Simulation summary

Q: What does r²SCAN give for an O atom (bonded to 1 In and 2 Ga; 2.62 Å from the defect) at an O vacancy holding one H (charge +1; as H on metal; the missing O was bonded to 1 In and 2 Ga; nearest metals Ga at 1.7 Å, In at 2.0 Å, Ga at 2.6 Å, Ga at 3.3 Å and In at 3.4 Å) in amorphous In-Ga oxide (In:Ga = 1:2) (remark: such values missed their lab check; a learned potential made the glass)?
A: The oxygen-17 quadrupolar coupling C_Q is 4.45 MHz and the quadrupole asymmetry parameter η is 0.80.

Q: What does r²SCAN give for an O atom (bonded to 3 Ga; 3.70 Å from the defect) at an O vacancy holding two H (charge +2; as one H on metal and a hydroxyl; the missing O was bonded to 2 Ga and 1 Zn; nearest metals Ga at 1.9 Å, Ga at 2.2 Å, Zn at 2.6 Å, Ga at 3.0 Å and Ga at 3.6 Å) in amorphous oxide with a metal composition of In:Ga:Zn = 1:4:1 (remark: such values missed their lab check; a learned potential made the glass)?
A: The oxygen-17 quadrupolar coupling C_Q is 5.38 MHz and the quadrupole asymmetry parameter η is 0.40.

Task: estimate the HSE06 on r2SCAN geometries result for an O atom (bonded to 2 In and 1 Ga; to 3 In and 1 Ga without the defect; 3.72 Å from the defect) at interstitial H (charge +1; as a hydroxyl; nearest metals In at 2.6 Å, Ga at 2.6 Å, In at 2.7 Å, In at 2.8 Å and In at 3.5 Å) in amorphous In-Ga oxide (In:Ga = 2:1) (remark: such values missed their lab check; a learned potential made the glass).
Answer: oxygen-17 quadrupolar coupling C_Q 4.34 MHz

Task: estimate the r²SCAN result for an O atom (bonded to 1 In and 2 Ga; 3.10 Å from the defect) at an O vacancy holding two H (charge +2; as one H on metal and a hydroxyl; the missing O was bonded to 1 In, 2 Ga and 1 Zn; nearest metals Ga at 1.8 Å, Ga at 2.3 Å, In at 2.4 Å, Zn at 2.8 Å and Ga at 3.4 Å) in amorphous oxide with a metal composition of In:Ga:Zn = 2:3:1 (remark: such values missed their lab check; a learned potential made the glass).
Answer: oxygen-17 quadrupolar coupling C_Q 5.09 MHz and quadrupole asymmetry parameter η 0.56